{"formula": "Ga-substituted m-phase Hf₀.₅Zr₀.₅O₂ (P21/c) with a Ga cation fraction of 6.25% and a compensating O-vacancy fraction of 1.56%", "case": "polar-phase (001) in-plane lattice, ε∥ = +2%, this phase in its lowest-energy epitaxial orientation, single quasirandom Hf₁₅Zr₁₅Ga₂O₆₃ supercell", "xc": "r2SCAN+rVV10", "ECN(Ga)": 5.0, "average bond distance of Ga to its bonded neighbors [angstrom]": 1.976, "ECN(Hf)": 6.6, "average bond distance of Hf to its bonded neighbors [angstrom]": 2.122, "ECN(Zr)": 6.5, "average bond distance of Zr to its bonded neighbors [angstrom]": 2.129}
{"formula": "amorphous SiO₂ with a methylated surface, used as a model of SiOCH, having 2.8 Si-CH₃ and 1.4 OH per square nanometer", "case": "reaction O-H* + SiH2I2 → O-SiHI2* + H2, 1.45 nm² periodic slab model", "xc": "r2SCAN+rVV10", "remark": "one patch of a glass that a learned potential made; the slab may have a lower form", "qB(reacting O, TS) from Bader charge analysis [e]": -1.56, "qB(reacting Si, TS) from Bader charge analysis [e]": 2.61}
{"formula": "a 6-atom Ru cluster on bare α-Al2O3(0001)", "case": "unreacted with the surface", "xc": "PBEsol", "remark": "the same calculation in r2SCAN+rVV10 missed its lab check; the flat form isn't level", "energy of the heaped or upright form less the flat-lying form [eV]": 0.34}
{"formula": "sinoite (Si₂ON₂)", "case": "Sn_Si", "xc": "r2SCAN", "shortest Sn–N separation, defect charge -2 [angstrom]": 2.07, "off-center distance of the Sn dopant, charge state -2 [angstrom]": 0.60}
{"formula": "gas-phase electron-impact dissociative ionization IrO₂H + e⁻ → H⁺ + IrO₂ + 2e⁻", "xc": "PBE0-D3(BJ)//ωB97X-D3(BJ)", "remark": "not checked against measurements", "thermochemical threshold Eth(0 K) [eV]": 17.06}
{"formula": "gas-phase dissociation Mo(allyl)(CO)2⁻ → Mo(CO)2⁻ + allyl", "xc": "ωB97M-V//ωB97X-D3(BJ)", "remark": "not checked against measurements", "fragmentation energy at 0 K [eV]": 3.56}
{"formula": "Cp(ads) → cyclo[CCHCHCHCH](ads) + H(ads) on Al₃Sc(111) (Al/Sc termination)", "xc": "harmonic transition-state theory on rev-vdW-DF2", "remark": "this method missed its lab check on barriers", "log10 of the forward rate constant in s⁻¹ at 200 °C": -2.6, "log10 of the forward rate constant in s⁻¹ at 300 °C": 0.1, "log10 of the forward rate constant in s⁻¹ at 400 °C": 2.0, "log10 kb (s⁻¹ per site, unit coverages) at 300 °C": 0.6}
{"formula": "rutile SnO2", "sg": "P42/mnm", "case": "interstitial Mo", "xc": "DD-RSH-CAM", "remark": "a lower state may be missing; less sure for a partly filled d or f shell; the host's gap may be too wide; this method missed its lab check", "(3+/2+) triple donor level above the valence band [eV]": 3.63, "(3+/2+) triple donor level below the conduction band [eV]": 0.51}
{"formula": "reaction Zr(CH2)* → Zr* + CH2* on Si-terminated ZrSi2(021) (axes c < a < b)", "xc": "optB88-vdW//rev-vdW-DF2", "remark": "this method puts whole depositions too far uphill", "surface reaction energy ΔE, each adsorbate in its own cell [eV]": -0.11}
{"formula": "anatase TiO₂ co-doped with 2 Ga and 2 Ta on Ti sites per 8 formula units", "case": "stress-free C2/m cell, most stable atomic arrangement found, axes from the ideal anatase unit cell (a ≤ b)", "xc": "PBEsol", "remark": "the same calculation in PBEsol on the r2SCAN+rVV10 structure missed its lab check", "ion-clamped dielectric constant in the a direction": 5.71, "ε∞ along b": 5.55, "electronic (ion-clamped) permittivity along c": 5.27}
{"formula": "single gas-phase pair of neutral Li and S atoms", "case": "lowest-lying state found, classical elastic scattering, repulsive part of the interaction, vs. relative kinetic energy", "xc": "scalar-relativistic CCSD(T)", "remark": "not checked against measurements", "momentum transfer cross-section σmt at a collision energy of 100 eV [Å²]": 1.39, "momentum transfer cross-section σmt at a collision energy of 300 eV [Å²]": 0.672}
{"formula": "EtCOOH adsorbed on Ru(0001), with a quarter layer of O in hcp hollows (2×2)", "case": "coverage 0.99 × 10¹⁴ cm⁻², molecular state", "xc": "vdW-DF2", "shortest adsorbate–surface O–Ru distance [angstrom]": 2.23}
{"formula": "gas-phase dissociative electron attachment e⁻ + PH(OMe) → P(OMe)⁻ + H", "xc": "ωB97M-V//ωB97X-D3(BJ)", "remark": "not checked against measurements", "thermochemical threshold Eth(0 K) [eV]": 2.46}
{"formula": "lone rhodium adatom at an A step on Rh(111) whose edge has manganese in every second site", "xc": "transition-state theory on r2SCAN+rVV10 with PBEsol's prefactor", "remark": "this method missed its lab check on barriers; the adatom is metastable, as it's lower once it enters or rearranges the surface; the added element's arrangement is assumed; the prefactor is assumed, and may be tenfold off; only a scale, as the barrier is under 3 kT", "push-out rate per path for descending the step at 100 °C [s⁻¹]": 1.2e+11, "push-out rate per path for descending the step at 250 °C [s⁻¹]": 2.7e+11, "push-out rate per path for descending the step at 400 °C [s⁻¹]": 4.2e+11}
{"formula": "β-Si₃N₄(0001) covered with NH₂ (6.0 nm⁻²) and NH (6.0 nm⁻²)", "case": "band of the rock of NH2 bonded to Si (the lower in wavenumber of 2 such; one mode per cell) at the reacting site after the step N-H* + HfCp(NMe2)3 → N-Hf(C5H5)(NMe2)2* + HNMe2, slab model with a cell area of 1.5 nm²", "xc": "r2SCAN+rVV10", "remark": "the product may have lower forms; less sure, as it couples to atoms that were held", "share of the assigned vibration in the band [%]": 78}
{"formula": "Si(100)-(2×1) surface with every surface dimer terminated by one F per atom", "case": "etch step (*Si)GeF3 + HF(g) → *SiH + GeF4(g) (HF breaking the last Ge-Si back bond; once the site has reacted with 2 F2; Ge in place of the reacting Si atom), in-plane supercell area: 1.18 nm2", "xc": "ωB97M-V//r2SCAN+rVV10", "remark": "not checked against measurements", "E_ads of the reactant prior to reaction (more negative = stronger binding) [eV]": -0.37, "reaction energy from the separated reactants to the separated products [eV]": 0.14, "reaction energy before product desorption, relative to the separated reactants [eV]": -0.37, "product desorption energy [eV]": 0.50}
{"formula": "an O vacancy with added N near the interface of amorphous SiO2 on amorphous InGaZnO4 (model 2)", "case": "1.2 Å into the amorphous InGaZnO4 from interface 1", "xc": "HISS", "remark": "one site in one model; shallow levels aren't counted", "q(EF = E_VBM), a-InGaZnO₄ [e]": 3, "stable charge state at the CBM of amorphous InGaZnO₄ [e]": 0.00}
{"formula": "gas-phase dissociative electron attachment e⁻ + Se(NMe2) → Se⁻ + NMe2", "xc": "r2SCAN-D4//ωB97X-D3(BJ)", "remark": "not checked against measurements", "thermochemical threshold Eth(0 K) [eV]": 0.41}
{"formula": "second transition state in the aqueous cleavage of the Si-N bond of Si(NH2)2(OH)-NHSiH3 (a cluster model of silicon nitride) by OH⁻ with N(CH3)4⁺", "case": "3 further explicit waters, etchant at 1 mol/L, its parts already together, associative path; at this point: H transfer", "xc": "ωB97M-V/SMD//B3LYP-D4", "Si-N WBO (bond to leaving group)": 0.46, "charge of the central Si in Knizia's intrinsic atomic orbital scheme [e]": 1.73, "charge of the departing N atom in the intrinsic atomic orbital basis [e]": -1.03}
{"formula": "TiO₂ (anatase, 8 f.u.) with Sc on 1 of the Ti sites and 1 H in interstitial positions", "case": "lowest-energy configuration found, zero stress, space group Cm, ideal anatase axes with a ≤ b", "xc": "LDA", "remark": "the same calculation in r2SCAN+rVV10 missed its lab check", "soft-mode frequency (E ∥ a) [cm-1]": 177, "soft-mode frequency (E ∥ b) [cm-1]": 144, "soft-mode frequency ωs in the c direction [cm-1]": 358, "soft-mode fraction of the ionic dielectric constant along a": 0.14, "relative weight of the soft mode in the phonon part of the permittivity (E ∥ b)": 0.13, "soft-mode fraction of the ionic dielectric constant along c": 0.31}
{"formula": "Al(CH₃) adsorbed on W(110)", "case": "periodic surface cell of 1.14 square nanometres", "xc": "r2SCAN+rVV10//rev-vdW-DF2", "remark": "not checked against measurements; lies above a mixture of thinner and denser layers in rev-vdW-DF2", "E_form per adsorbate (mean, 3.5 nm⁻², reference states Al(s), CH₄(g), H₂(g)) [eV]": -1.06}
{"formula": "CHCHCHCC(a) → CHCHCH(a) + C2(a), NiSi(111), Ni/Si termination", "xc": "rev-vdW-DF2", "remark": "this method missed its lab check", "ETS − EIS, with the adsorbed reactant as initial state [eV]": 1.52}
{"formula": "Ge:In (Fd-3m, 3.12 at.% substitutional, N_In = 1.4×10²¹ cm⁻³)", "case": "neutral dopants arranged periodically, cell fixed to the undoped r2SCAN cell", "xc": "r2SCAN", "mean lattice strain Δa/a on cell relaxation [%]": 0.495, "solute lattice expansion coefficient (linear strain per solute number density) [Å3]": 3.62}
{"formula": "gaseous Sn(dmamp)2", "case": "name: bis(1-dimethylamino-2-methyl-2-propoxo)tin", "xc": "r2SCAN-D4//ωB97X-D3(BJ)", "remark": "not checked against measurements", "first vertical ionization energy [eV]": 6.76, "adiabatic ionization potential [eV]": 6.49}